DFT results

rhombohedral germanium selenide (R3m), neutral Se monovacancy (V_Se), Se-rich limit, 32-atom supercell by PBEsol → formation energy 2.17 eV
indium antimonide-IV (Cmcm), neutral In monovacancy (V_In) (site 1 of 2), In-rich limit, 24-atom supercell by PBEsol → formation energy 0.87 eV
cubic Laves phase HfZn2, neutral antisite Hf on the Zn sublattice (Hf_Zn), Zn-rich limit, 24-atom supercell by MACE-MPA-0 (machine-learned potential) → formation energy 1.33 eV
W4S3Se5 (P3m1), neutral W vacancy (site 2 of 4), 36-atom cell, from the pure elements by PBE+rVV10L (remark: doubtful: it includes the strain energy of another functional's geometry) → formation energy 5.12 eV